First-principles data

| formula | system | theory | remark | result |
|---|---|---|---|---|
| amorphous indium gallium zinc oxide with an atomic ratio of In:Ga:Zn = 1:2:1 | In atom (bonded to 5 O; to 6 O without the defect; 3.66 Å from the defect) at an O vacancy (charge +2; the missing O was bonded to 1 Ga and 3 Zn; nearest metals Zn at 2.2 Å, Zn at 2.4 Å, Ga at 2.7 Å, Zn at 2.9 Å and In at 3.5 Å) | HSE06 on r2SCAN geometries | such values missed their lab check, which had only other elements; a learned potential made the glass; the sign means little, as η is near 1 | C_Q(¹¹⁵In) -165 MHz |
| amorphous indium gallium zinc oxide with an atomic ratio of In:Ga:Zn = 2:1:1 | In atom (bonded to 5 O; 2.80 Å from the defect) at an O vacancy holding one H (charge -1; as H on metal; the missing O was bonded to 2 In and 1 Ga; nearest metals Ga at 1.5 Å, In at 1.7 Å, In at 2.3 Å, Ga at 3.8 Å and In at 3.9 Å) | HSE06 on r2SCAN geometries | such values missed their lab check, which had only other elements; a learned potential made the glass; metals trap two of the electrons, and in HSE06 such forms are almost never as stable as charge +1 | C_Q(¹¹⁵In) -366 MHz |
| low-density a-InGaZnO4 model with ρ = 5.53 g·cm⁻³ | In atom (bonded to 6 O at 2.09 to 2.43 Å), defect-free, quenched sample 4 | r2SCAN with semicore states | such values missed their lab check, which had only other elements; a learned potential made the glass | C_Q(¹¹⁵In) 245 MHz |
| amorphous In-Ga-Zn oxide (In:Ga:Zn = 3:1:2) | In atom (bonded to 5 O at 2.05 to 2.45 Å), defect-free, quenched sample 7 | LAK on r2SCAN geometries | such values missed their lab check, which had only other elements; a learned potential made the glass | C_Q(¹¹⁵In) -317 MHz |
| amorphous In2O3 (a-In2O3) | In atom (bonded to 6 O; 2.51 Å from the defect) at interstitial H (charge -1; as H on metal; nearest metals In at 1.8 Å, In at 2.0 Å, In at 2.5 Å, In at 3.3 Å and In at 3.7 Å) | HSE06 on r2SCAN geometries | such values missed their lab check, which had only other elements; a learned potential made the glass; usually not the lowest form at this charge; the sign means little, as η is near 1 | C_Q(¹¹⁵In) -213 MHz |
| amorphous In-Ga oxide (In:Ga = 1:1) | In atom (bonded to 7 O; to 6 O without the defect; 2.94 Å from the defect) at interstitial H (charge -1; as a hydroxyl; nearest metals Ga at 2.3 Å, In at 2.5 Å, In at 2.7 Å, In at 2.7 Å and In at 2.9 Å) | LAK on r2SCAN geometries | such values missed their lab check, which had only other elements; a learned potential made the glass; metals trap two of the electrons, and in HSE06 such forms are almost never as stable as charge +1 | C_Q(¹¹⁵In) 238 MHz |
| amorphous In-Ga-Zn oxide (In:Ga:Zn = 4:1:1) | In atom (bonded to 4 O; to 6 O without the defect; 3.20 Å from the defect) at an O vacancy holding two H (charge +2; as one H on metal and a hydroxyl; the missing O was bonded to 4 In; nearest metals In at 2.1 Å, In at 2.2 Å, In at 2.3 Å, In at 2.7 Å and In at 3.6 Å) | DFT-r2SCAN | such values missed their lab check, which had only other elements; a learned potential made the glass; includes a lasting rearrangement of the glass | C_Q(¹¹⁵In) -325 MHz; EFG asymmetry parameter η 0.86 |
| amorphous indium gallium zinc oxide with an atomic ratio of In:Ga:Zn = 3:1:1 | In atom (bonded to 6 O; 3.80 Å from the defect) at interstitial H (charge -1; as a hydroxyl; nearest metals In at 2.7 Å, In at 2.8 Å, In at 2.9 Å, Ga at 2.9 Å and Zn at 3.1 Å) | DFT-r2SCAN | such values missed their lab check, which had only other elements; a learned potential made the glass; it may ionize in a larger cell; metals trap two of the electrons, and in HSE06 such forms are almost never as stable as charge +1; includes a lasting rearrangement of the glass | C_Q(¹¹⁵In) 215 MHz; EFG asymmetry parameter η 0.18 |